Simulation summary

| formula | space group | case | method | remark | result |
|---|---|---|---|---|---|
| gas-phase electron-impact dissociative ionization e + CF3CH=CHF → CF3CHCH⁺ + F + 2e | - | parent molecule: (E)-1,3,3,3-tetrafluoropropene | CCSD(T)//ωB97X-D3(BJ) | - | 0 K thermochemical limit for the reaction 14.60 eV |
| isolated system of one neutral nickel atom and one neutral copper atom | - | lowest-energy electronic solution found, vs. two non-interacting atoms | scalar-relativistic ωB97M-V | not checked against measurements | pair potential V(r) at r = 0.6 Å 654.8 eV; pair potential V(r) at r = 0.7 Å 381.1 eV; pair potential V(r) at r = 0.8 Å 230.2 eV; pair potential V(r) at r = 0.9 Å 138.7 eV; pair potential V(r) at r = 1 Å 83.24 eV; pair potential V(r) at r = 1.1 Å 50.24 eV |
| antipolar orthorhombic (Pbca) HfO2 with Al on 6.25% of the cation sites and Nb on 6.25% of the cation sites | - | stress-free, one quasi-random Hf28Al2Nb2O64 cell | LDA | not checked against measurements | shortest lattice parameter of the pseudocubic cell 4.918 Å; intermediate pseudocubic lattice parameter 4.977 Å; maximum pseudocubic lattice parameter 5.147 Å |
| orthorhombic (Pca2_1) Hf0.5Zr0.5O2(111) ferroelectric capacitor with Ru(0001) electrodes at zero bias | - | thickness: 6 cation planes, alloy: ordered, electrodes: hcp Ru strained to the film, model: abrupt single-domain, P reference: cubic fluorite, top interface: +1/2 O per outermost cation, P direction: bottom to top | RPBE on r2SCAN+rVV10 geometries | the same calculation in HSE06 missed its lab check | electron injection barrier at the electrode from which the polarization points away 1.69 eV; electron Schottky barrier height with polarization pointing toward the interface 2.19 eV; hole Schottky barrier height with polarization pointing away from the interface 2.45 eV; hole Schottky barrier height with polarization pointing toward the interface 1.96 eV |
| gaseous Mo(CO)2(PMe3)⁺ | - | doublet, cation of: dicarbonyl(trimethylphosphine)molybdenum | ωB97X-D3(BJ) | - | central atom–ligand distance d(Mo–C) 1.936 Å; Mo–P distance 2.389 Å; bond angle ∠(C–Mo–C) 80 °; smallest C–Mo–P valence angle 88 °; maximum bond angle θ(C-Mo-P) 89 ° |
| sapphire (aluminum(III) oxide) | - | C replacing O next to the H interstitial, charge 0, spin 1/2, about C1 symmetry, nucleus: O with 4 Al at 1.86 to 1.99 Å, 2.72 Å from the atom with the most spin | r2SCAN on HSE06 geometries | - | quadrupolar coupling constant χ of oxygen-17 2.36 MHz; integrated spin magnetization in the atom's Voronoi volume 0.037 electrons |
| cyclo-C(CHCH)CHCHCHCH adsorbed on Mo(110) | - | - | rev-vdW-DF2 | this method missed its lab check | formation energy referenced to gas-phase CH4 and H2 4.80 eV |
| ZrCp(NMe2)3 adsorbed on bare Si(100), with buckled dimers (p(2×2)) | - | non-dissociative adsorption, θ = 0.85 nm⁻² | r2SCAN+rVV10 | partly dissociated, with a bond stretched by over 18% | q_ads (Bader, net) -0.39 e; shift in the local vacuum level above the surface upon adsorption -1.71 eV |
| B2CaRh3 | P6/mmm, No. 191 | structure optimized with r2SCAN | LAK + Boltzmann transport with a constant mean free path | the same calculation in r2SCAN missed its lab check | apparent carrier concentration from the magnitude of the mean Hall coefficient at 295 K 9.90 ×10²² cm⁻³; Hall mobility per nm of mean free path at 295 K 0.272 cm²/(V s) |
| Pt(111) without adsorbates | - | one impact of a neutral 6.8 eV Xe atom, 45° off normal, 0 K slab, initial line of flight 1.30 and 0.93 Å from two outermost-layer Pt atoms | r2SCAN molecular dynamics | not checked against measurements; one trajectory, not a mean | number of slab bonds that remain broken 0.00 |
| bare (110) face of RuAl | - | N atom (in C5H16NSi2; bonded to H and 2 Si, and to Ru of the surface) of reacted SiMe3(NHSiMe3) (split into C5H16NSi2 (on Ru) and CH3 (on Ru)), adsorbed at a surface density of 1.00 × 10¹⁴ per cm² | r2SCAN on r2SCAN+rVV10 geometries | other products may be lower | Bader effective charge of nitrogen in the ground state -1.82 e; QTAIM charge of N in the presence of the core hole, including the hole's charge -1.55 e; extra electrons in the adsorbate's Bader volumes with the core hole relative to the ground state (overestimate of charge transfer) 0.65 |
| loss of NiPr2 from SiF3(NiPr2) to give SiF3 in the gas phase | - | - | r2SCAN-D4//ωB97X-D3(BJ) | not checked against measurements | bond strength (BDE, 0 K) 4.16 eV |
| bare (100) face of TiN | - | reaction TiCl4 → TiCl3* + Cl* at a full inhibitor layer of bis(dimethylamino)dimethylsilane (bound by SiMe2(NMe2)2 → SiC4H12N* + C2H6N*; 1.1 per nm²), less one molecule per cell,, cell footprint 1.78 nm² | optB88-vdW//r2SCAN+rVV10 | not checked against measurements; its electronic state is in doubt | E_TS relative to the separated reactants -3.01 eV; activation barrier from the adsorbed state 1.16 eV; transition-state destabilization by the inhibitor (positive if raised), inhibited minus uninhibited surface at their respective best sites -0.21 eV; reaction energy from the separated reactants to the adsorbed products -3.21 eV |
| hydroxylated monoclinic HfO2(-111) with terminal and bridging OH densities of 2.3 and 2.3 nm⁻² respectively | - | band of the bend of OH bonded to Hf (one mode per cell) at the reacting site before the step O-H* + SiMe3(NMe2) → O-SiMe3* + HNMe2, cell covering 1.3 square nanometres | r2SCAN+rVV10 | not checked against measurements | infrared intensity per cell for polarization perpendicular to the surface 26 km/mol |
| otherwise H-covered (0001) surface of 4H-SiC | - | reaction SiHCl(g) → SiHCl* (addition to dangling bonds; one Si atom bonds to the bare site) at a bare Si atom, H* on an Si next to the site, 0.98 nm² cell | RPBE//r2SCAN+rVV10 | not checked against measurements | energy of reaction, from isolated reactants to product -1.46 eV |
| amorphous multicomponent oxide with In, Ga and Zn cations in a mole ratio of 3:1:2 | - | Zn atom (bonded to 4 O at 1.96 to 2.08 Å), no defects, quench #1 | r2SCAN with semicore states | such values missed their lab check; a learned potential made the glass | ⁶⁷Zn NMR quadrupolar coupling parameter C_Q 19.3 MHz |
| gaseous Si(NCO)3 | - | name: tris(isocyanato)silicon | B2GP-PLYP-D3(BJ)//ωB97X-D3(BJ) | not checked against measurements | vertical IE 8.63 eV; adiabatic IE 7.22 eV; vertical electron affinity 1.83 eV; electron affinity (adiabatic) 2.82 eV; anion vertical detachment energy 3.74 eV |
| amorphous multicomponent oxide with In, Ga and Zn cations in a mole ratio of 1:2:1 | - | O atom (bonded to 1 In and 2 Zn at 1.89 to 1.98 Å), no defects, quench #2 | HSE06 on r2SCAN geometries | such values missed their lab check; a learned potential made the glass | oxygen-17 quadrupolar coupling C_Q 5.56 MHz |
| gaseous HfCl3(StBu)⁺ | - | doublet, cation of: (tert-butanethiolato)trichlorohafnium | ωB97X-D3(BJ) | - | maximum bond angle θ(Cl-Hf-S) 109 ° |
| wurtzite aluminium nitride | P63mc, No. 186 | C replacing N, charge +2, spin 1/2, about Cs symmetry, nucleus: N with 4 Al at 1.84 to 1.91 Å, 3.16 Å from the atom with the most spin, mean of 2 alike | r2SCAN on HSE06 geometries | this charge is never the stable one; the ground state is unsure | integrated spin magnetization in the atom's Voronoi volume 0.044 electrons |
| Ga-Zn-O in the amorphous phase (Ga:Zn at. ratio 2:1) | - | Ga atom (neighbours O at 1.83, 1.84 and 1.97 Å; nearest metal Zn at 2.70 Å; 1.96 Å from the defect) with the most spin in its sphere at an O vacancy (charge +1; the missing O was bonded to 3 Ga; nearest metals Ga at 1.5 Å, Ga at 2.0 Å, Ga at 2.9 Å, Zn at 3.4 Å and Ga at 3.5 Å) | LAK on r2SCAN geometries | not checked against measurements; a learned potential made the glass; the isotropic part lacks core polarization; this form is never the stable one in HSE06 | ⁶⁹Ga Fermi-contact hyperfine constant 1085 MHz; ⁶⁹Ga principal hyperfine coupling (smallest in magnitude) 1019 MHz; principal ⁶⁹Ga HFCC (middle in magnitude) 1023 MHz; largest-magnitude principal component of the gallium-69 hyperfine interaction 1214 MHz |
| lithium metatantalate | R3c, No. 161 | LiNbO3-type, uniaxial compression along [0001], other stress components relaxed | r²SCAN | past the first instability in r2SCAN | Ta-O bond length (most elongated or least shortened bond) under a compressive strain of 14% 2.012 Å; Ta-O bond length (most elongated or least shortened bond) under a compressive strain of 16% 2.009 Å; Ta-O bond length (most elongated or least shortened bond) under a compressive strain of 18% 2.009 Å; Ta-O bond length (most elongated or least shortened bond) under a compressive strain of 20% 2.011 Å; Ta-O bond length (most elongated or least shortened bond) under a compressive strain of 22% 2.019 Å; Ta-O bond length (most elongated or least shortened bond) under a compressive strain of 24% 2.034 Å |
| an isolated pair of neutral H and Re atoms | - | lowest electronic state found, relative to the separate atoms | scalar-relativistic MP2 | not checked against measurements | pair potential V(r) at r = 0.07 Å 8174.6 eV; pair potential V(r) at r = 0.1 Å 4656.8 eV; pair potential V(r) at r = 0.125 Å 3189.8 eV; pair potential V(r) at r = 0.15 Å 2285.6 eV; pair potential V(r) at r = 0.2 Å 1271.0 eV; pair potential V(r) at r = 0.25 Å 770.8 eV |
| alpha-tin(II) oxide | P4/nmm, No. 129 | C replacing O | r2SCAN+rVV10 with HSE06 band edges | a charge may not be stable; a further charge may be stable; this method missed its lab check | lowest thermodynamically stable charge state -2 e |